Calculated properties

Within HSEsol, the (101) surface of Co3Si in I4/mcm (4.0 Å film) (remark: doubtful: it includes the strain energy of another functional's geometry) is found to have a specific surface energy of 1.68 J/m2. Within r2SCAN+D3(BJ)-ATM, Nb2WTiO8 in Cmmm is found to have an average DOS within approximately ±0.4 eV of the Fermi level of 0.362 states/eV per atom. The (101) surface of tetragonal Zr₃Fe₂Au in P4/mmm (5.9 Å slab) was studied in HSE06 (remark: doubtful), where its net magnetization equals 0.27 Bohr magnetons per atom. Within r2SCAN, the point defect N_Ge in rhombohedral GeSi₁₁ in R3 (1 out of 4) is found to have a cell parameter a of 6.592 angstrom, a cell length c of 18.89 angstrom, an average distance from the dopant site to its 4 nearest neighbors of 2.009 angstrom and a volume change per atom of -2.923 %. Within r2SCAN+SOC, a neutral N interstitial in Ba3Ir4In4 in I-42m (33-atom cell, from the pure elements) (remark: doubtful: it includes the strain energy of another functional's geometry) is found to have an E_f of 0.42 eV. Within AM05, the point defect V_La⁰ (site 1 of 2) in rhombohedral SrLa₂HfO₆ in R3 (40 atoms per supercell, pure elements as reference) (remark: doubtful: it includes the strain energy of another functional's geometry) is found to have an E_f of 11.88 eV. Within PBEsol+DMFT, a neutral Zr vacancy in ZrVMn4 in F-43m (24-atom cell) is found to have a largest screened d-shell local moment in the paramagnetic phase of 0.819 μ_B and a largest instantaneous d-electron local moment of 2.205 μ_B. Within HSE06, orthorhombic LaAuS₂ in Pbcm is found to have a calculated widest band gap in the vicinity of the Fermi level of 2.082 eV and a calculated highest occupied to lowest unoccupied eigenvalue gap of 2.082 eV. Within r2SCAN, the point defect V_Ge⁰ in tetragonal Pt₂Ge in I4/mmm (simulation box of 24 atoms) is found to have a mean radial shift ⟨Δr⟩ of the defect's first neighbours (negative if inward) of -0.082 angstrom and a greatest distance moved by any host atom of 0.083 angstrom. Within r2SCAN, InAl2AsSb2 in Cm is found to have a volume per atom of 29.1 Å3/atom. Within TASK, a neutral Fe interstitial in Na2FeSe2 in Ibam (30-atom cell) (remark: not the ground state; doubtful: the cells may differ in a second way, such as a distortion that only some of them made, so their differences needn't come from the stated change) is found to have a calculated widest band gap in the vicinity of the Fermi level of 0.426 eV and a calculated highest occupied to lowest unoccupied eigenvalue gap of 0.426 eV. Within LDA, the point defect O_C in tetragonal YC₂ in I4/mmm (1 out of 16) is found to have an average DOS within approximately ±0.4 eV of the Fermi level of 0.265 states/eV per atom. Within r2SCAN, orthorhombic Sr₅Tl₃ in Fmmm is found to have a cell parameter a of 12.48 angstrom, a b lattice parameter of 12.48 angstrom and a cell length c of 16.17 angstrom. A neutral Ti vacancy (site 2 of 3) in Ti5TaC5 in P-1 (33-atom cell) was studied in r2SCAN, where its average DOS within approximately ±0.4 eV of the Fermi level equals 0.352 states/eV per atom. Within r2SCAN+rVV10+SOC, the (010) surface of beta-AgGaO₂ (14.2 Å slab) is found to have an IP of 6.01 eV. Within HSE06, the point defect Mo_Ta⁰ (site 3 of 4) in monoclinic Ta₄NbMo₂C₇ in Cm (42 atoms per supercell, pure elements as reference) (remark: doubtful: it includes the strain energy of another functional's geometry) is found to have an E_f of 1.51 eV. Within BLYP, orthorhombic ordered SrNi₂Mg₀.₅Zn₂.₅ in Cmmm is found to have an E_form of -0.30 eV atom⁻¹. Within AM05, the point defect Mn_Si in orthorhombic HfPtSi in Pnma (1 out of 8) (remark: doubtful: the moment doesn't fit the electron count, so bands are partly filled on this k-mesh) is found to have a net spin magnetisation per cell of 3.149 μ_B and a largest on-site spin moment of 3.061 μ_B. Within HSE06, a neutral native vanadium interstitial in tetragonal V₄AgTe₈ in I4̄m2 (26 atoms per supercell, pure elements as reference) (remark: doubtful: it includes the strain energy of another functional's geometry) is found to have an E_f of -1.65 eV. Within PBEsol, a film, in (110) orientation, of Ti₃Sn (thickness t ≈ 10 Å) is found to have an average DOS within approximately ±0.2 eV of the Fermi level of 1.349 states/eV per atom. tetragonal Ti₃Pd₄ in I4/mmm was studied in r2SCAN+SOC (remark: doubtful: it includes the strain energy of another functional's geometry), where its E_form equals -0.59 eV atom⁻¹. cubic Mg₃BePo₄ in P4̄3m was studied in PBEsol, where its birefringence Δn (n_e − n_o) equals 0.000. Within PET-OMAD-S (machine-learned potential), the (100) surface of monoclinic YPd₂Au₈ in C2/m (14.4 Å slab) is found to have a specific surface energy of 1.33 J/m2. Within SevenNet-0 (machine-learned potential), the point defect In_Pd (11-fold site) in trigonal Pd₂Ge in P31m (1 out of 18) (remark: doubtful: it relaxed to a cell whose proportions differ from the given one's by over 8%) is found to have a ΔE_sub of 0.53 eV.